Simulation summary

HSE06 on r²SCAN geometries gives an O atom (bonded to 1 In, 1 Ga and 1 Zn at 1.87 to 2.06 Å) in amorphous InGaZnO4 of low density (5.24 g/cm³) (defect-free, quenched sample 5) (remark: such values missed their lab check; a learned potential made the glass) a nuclear quadrupole coupling constant C_Q of ¹⁷O of 5.20 MHz.